First-principles data

| Compound | Symmetry | Case | Functional | Result |
|---|---|---|---|---|
| YPSe4 | P-1 | at 0.5 gigapascals | r2SCAN+D3(BJ) | average volume per atom 26.3 Å^3/atom |
| CuIrZr | Cmcm | at 15 gigapascals | HSE06 | average DOS within approximately ±0.2 eV of the Fermi level 0.459 states/eV per atom |
| Al6P2AsSb3 | P3m1 | ε_biax = +3% in the (11-20) plane | PET-OMAD-S (machine-learned potential) | lowest zone-center optical phonon frequency (negative if imaginary) 35.16 cm-1 |
| Ti3NiPd2Ge3 | Amm2 | +4.5% uniaxial strain along [100] | MACE-MPA-0 (machine-learned potential) | strain energy 11.19 meV per atom; σ (uniaxial, tension positive) 5.479 GPa |